Computed values

According to harmonic transition-state theory on rev-vdW-DF2, AlCl3* → AlCl2* + Cl* on Al/Co-terminated CoAl(110) with 6.6 Cl/nm² preadsorbed (0.91 nm² surface supercell) (remark: this method missed its lab check on clean surfaces' barriers; the layer rearranges into a higher form than its reference, and a lower one may exist; an adsorbed state may be short-lived; the saddle has no imaginary mode on a rigid slab; may be too fast, as any rise to the separated fragments isn't counted) has a log₁₀ of the forward rate constant kf (s⁻¹) at 200 °C of 5.0, a log₁₀ of the forward rate constant kf (s⁻¹) at 300 °C of 6.3 and a log₁₀ of the forward rate constant kf (s⁻¹) at 400 °C of 7.2. At the binary-encounter-Bethe (BEB) theory on G0W0 levels//ωB97X-D3(BJ) level, gaseous S(NHMe)(NEtMe) (name: (ethylmethylamido)(methylamido)sulfur) (remark: this method missed its lab check) shows a maximum of the total ionization cross section σ_ion(E) for electron collisions of 21.0 Å². At the binary-encounter-Bethe (BEB) theory on G0W0 levels//ωB97X-D3(BJ) level, gaseous Sb(iPr)Cl2 (name: dichloro(isopropyl)antimony) (remark: this method missed its lab check) shows a maximum of the total ionization cross section σ_ion(E) for electron collisions of 20.3 Å². According to PBEsol on r2SCAN+rVV10 geometries, La dopant on the Hf site at the 180° (010) domain wall in orthorhombic Pca2_1 HfO2 (in-register polar layers, tetragonal pattern unchanged, biaxial strain -2% normal to the polar axis, defect charge -1, non-polar parent-cell position (0, 0, 0), 1 defect/52 Å² of wall, oxygen not leaving its cation tetrahedron as the wall moves) (remark: not checked against measurements) has a domain-wall propagation barrier in the absence of the defect, at equal wall area of 0.131 eV.